First-principles data

B1 NaBr, +1% uniaxial strain along [001] / PBEsol+D3(BJ) / strain energy 0.402 meV per atom / uniaxial normal stress (compression negative) 0.525 GPa
wurtzite BeO (space group No. 186), +3% uniaxial strain along [0001] / Tersoff (force field) / strain energy 9.766 meV per atom / uniaxial normal stress (compression negative) 13.88 GPa
brunogeierite (GeFe2O4), +0.8% uniaxial strain along [111] / CHGNet 0.3.0 (machine-learned potential) / strain energy 0.233 meV per atom / uniaxial normal stress (compression negative) 0.788 GPa
paraelectric LiTaO3, -2.25% uniaxial strain along [1-100], other dimensions held / SevenNet-l3i5 (machine-learned potential) / strain energy 4.889 meV per atom / uniaxial normal stress (compression negative) -6.391 GPa
trigonal Cd2AsCl (space group No. 156), -3.6% biaxial strain in the (0001) plane / CHGNet 0.3.0 (machine-learned potential) / strain energy 7.909 meV per atom / mean in-plane normal stress in the tension-positive convention -0.710 GPa
WMo3Te8 (space group P-6m2), -3% uniaxial strain along [11-20], other dimensions held / rVV10 / strain energy 9.393 meV per atom / uniaxial normal stress (compression negative) -3.946 GPa
RuIrO4 (space group P-421m), -3% biaxial strain in the (110) plane / MACE-MPA-0 (machine-learned potential) / strain energy 35.22 meV per atom / mean in-plane normal stress in the tension-positive convention -18.06 GPa
MnNiTi2O6 (space group R3), +2.25% shear strain between [11-20] and [0001] / rigid-ion Morse (force field) / strain energy 0.928 meV per atom / tangential stress 1.225 GPa